With r2SCAN, we obtain for NiLaSi (110) (I4$_1$md) (film thickness 5.8 Å) an E$_{surf}$ of 1.22 J m⁻².
With PBEsol, we obtain for spinel In$_2$CdO$_4$ (Fd-3m) (remark: doubtful) a low-frequency dielectric constant of 11.1.
Calculations on O$_\text{i}^{0}$ in willemite-II Si$_3$N$_4$ (28-site supercell) with HSE06@PBE yield a calculated widest DOS gap near the Fermi level E$_F$ of 4.860 eV and a calculated E$_{LUMO}$ − E$_{HOMO}$ of 4.860 eV. Experiment gives undoped Si3N4 (amorphous) a band gap of 5.0 eV (298 K).
Calculations on V$_\text{Mn}^{0}$ in half-Heusler SnMnAu (24-site supercell) with PBE yield an electronic density of states near the Fermi level (within about 0.4 eV) of 0.399 states/eV per atom, a spin polarization ratio near the Fermi energy of 1.31 %, a total spin magnetic moment of the cell of 27.37 Bohr magnetons and a largest local magnetic moment (spin contribution) of 3.974 Bohr magnetons.